First-principles data

Formula & Case & Method & Remark & ΔE_seg for the most stable segregation site, bulk Ru substitutional reference (negative = attractive) [eV] \\
\hline
copper at the (11-23)[1-100] symmetric tilt grain boundary in hcp ruthenium & 0.83 nm² per solute atom & RPBE & the same calculation in r2SCAN missed its lab check & -0.67 \\